{"compound": "Al2TeSe", "system": "sheet", "method": "GGA-PBEsol", "E_mix (reference: AlTe and AlSe sheets of the same type) [meV atom⁻¹]": 12.06}
{"compound": "Al6Te5Se", "system": "sheet", "method": "r²SCAN", "E_mix (reference: AlTe and AlSe sheets of the same type) [meV atom⁻¹]": 5.251}